r2SCAN+rVV10 gives the (001) surface of Ni2PtF8 (C2/m) (8.3 Å film) (remark: not the ground state) an EA of 5.53 eV.
DFT-r2SCAN gives the (100) surface plane of Zr2Sb (I4/mmm) (6.1 Å film) a mean NN distance of 2.906 Å, an extent of the slab's atomic coordinates along the surface normal of 4.268 Å and a min. internuclear distance of 2.822 Å.
rVV10 gives a Bi substitutional on Hf (Bi_Hf) (site 3 of 4) in Hf4SnS7Se3 (P3m1) (1 in 12) a ΔE_sub of 4.61 eV.
SCAN+rVV10 gives a Pb substitutional on Mn (Pb_Mn) in rock-salt manganese mononitride (Fm-3m) (1 in 16) (remark: not the ground state) an electronic density of states near the Fermi level (within about 0.4 eV) of 0.386 states/eV per atom, a spin polarisation in the vicinity of the Fermi level of 35.88 % and a highest spin moment of any atom of 3.731 μ_B.
DFT-r2SCAN predicts that Hf4C3O (Cmmm) has an electronic density of states near the Fermi level (within about 0.4 eV) of 0.215 states/eV per atom.
DFT-r2SCAN gives neutral Co on the Fe site (Co_Fe) in Mn2Fe2Co (I4/mmm) (25-atom cell, from the pure elements) (remark: doubtful: the cells may be in different spin or electronic states, so their differences needn't come from the stated change) a defect formation enthalpy ΔH_f of -1.43 eV.
rVV10 predicts that a freestanding sheet of Sr2SnI6 (C2/m) (1 layer) has a heat of formation of -1.58 eV per atom.
DFT-HSE06 gives a neutral Se monovacancy (V_Se) (site 4 of 5) in ordered ZnS0.375Se0.625 (R3m) (48-atom cell) a theoretical maximum gap around the Fermi energy of 2.376 eV and a theoretical E_gap (HOMO-LUMO) of 2.376 eV.
PBEsol+SOC gives Se substituting for Ga in zinc-blende GaP (F-43m) (6.25% Se) a M_tot per cell of 0.996 μ_B, a highest spin moment of any atom of 0.202 μ_B and a largest orbital moment magnitude on any atom of 0.000 μ_B.
TASK predicts that a Bi substitutional on Sn (Bi_Sn) in calcium orthostannate (Ca2SnO4) (Imma) (1 in 4) (remark: doubtful) has a M_tot per cell of 1 μ_B.
DFT-PBEsol predicts that the (11-20) surface plane of RbMgIrCl6 (P312) (12.5 Å film) has a theoretical band gap of 0.88 eV.
MS-B86bl gives CsNaSe (P4/nmm) a theoretical maximum gap around the Fermi energy of 2.860 eV and a theoretical E_gap (HOMO-LUMO) of 2.860 eV.
DFT-HSE06 gives Au2Cu2SnBi (I4mm) a theoretical band gap of 0.00 eV.
DFT-HSE06 gives the (100) surface plane of LaCo2AsN (Cmcm) (5.6 Å film) a total magnetic moment per atom of 0.87 μB per atom.
DFT-r2SCAN gives the (10-11) surface of Co2Al3 (R-3m) (4.7 Å film) a mean NN distance of 2.364 Å, an extent of the slab's atomic coordinates along the surface normal of 3.906 Å and a min. internuclear distance of 2.328 Å.
r2SCAN+D3(BJ)-ATM gives a neutral Ir monovacancy (V_Ir) in Ir2ZnAl (P4/mmm) (32-atom cell) an electronic density of states near the Fermi level (within about 0.4 eV) of 0.317 states/eV per atom.
PET-OMat-S (machine-learned potential) gives ordered KHgAs0.5Sb0.5 (P3m1) a lowest ω_opt(Γ) (< 0 if imaginary) of 26.16 cm⁻¹.
DFT-PBEsol gives a Zn substitutional on Bi (Zn_Bi) in trirutile-type MgBi2O6 (1 in 8) (remark: doubtful: the moment doesn't fit the electron count, so bands are partly filled on this k-mesh) a M_tot per cell of 2.805 μ_B and a highest spin moment of any atom of 0.343 μ_B.
DFT-HSE06 gives a neutral Si monovacancy (V_Si) (8-fold site) in Sc3Si5 (P1) (32-atom cell, Si-rich) (remark: doubtful: it includes the strain energy of another functional's geometry) a defect formation enthalpy ΔH_f of 0.94 eV.
DFT-PBEsol predicts that ordered Ga0.4Al0.6 (R-3m) has an electronic density of states near the Fermi level (within about 0.4 eV) of 0.368 states/eV per atom.
BEEF-vdW gives ordered Hf0.75Ti0.25N (C2/m) an electronic density of states near the Fermi level (within about 0.4 eV) of 0.370 states/eV per atom.
DFT-r2SCAN gives Pt substituting for Ni in ZrNiBi (F-43m) (1 in 8) a length of lattice vector a of 6.282 Å, an average bond length at the dopant site (8 nearest neighbors) of 2.806 Å and a change in average atomic volume of 2.056 %.
MACE-MPA-0+D3(BJ) (machine-learned potential) gives W2S3Se (P2/m) a heat of formation of -0.86 eV per atom.
DFT (LDA) gives the neutral Pd self-interstitial (Pd_i) in Pd2SnSe3 (P-3) (36-atom cell) an electronic density of states near the Fermi level (within about 0.4 eV) of 0.507 states/eV per atom.
DFT-HSE06 gives a (11-20) slab of MgYAu4Zn2 (about 9 Å thick, with Ag for the outermost Au) an electronic density of states near the Fermi level (within about 0.2 eV) of 0.404 states/eV per atom.
SG4 gives the (11-20) surface of Nb4NiInC2 (P-6m2) (7.8 Å film) an electronic density of states near the Fermi level (within about 0.2 eV) of 0.565 states/eV per atom.
DFT-HSE06 gives the (100) surface plane of Sr2ZnSb2 (Cmc21) (9.2 Å film) an ionization potential of 3.97 eV.
rev-vdW-DF2 gives cubic perovskite potassium copper fluoride an electronic density of states near the Fermi level (within about 0.4 eV) of 0.333 states/eV per atom.
DFT-r2SCAN gives Y3ZnGa2 (P-3m1) an electronic density of states near the Fermi level (within about 0.4 eV) of 0.513 states/eV per atom.
DFT-HSE06 gives a Bi substitutional on Cd (Bi_Cd) in ordered Cd0.2Zn0.8O (I-4m2) (1 in 5) (remark: doubtful: it includes the strain energy of another functional's geometry) a ΔE_sub of 1.66 eV.
DFT-HSE06 gives a freestanding sheet of Na2TcI6 (R-3) (3 layers) an electronic density of states near the Fermi level (within about 0.2 eV) of 0.781 states/eV per atom.
DFT-PBEsol gives the (100) surface plane of Ba2Bi2S5 (C2/m) (11.8 Å film) an EA of 2.63 eV.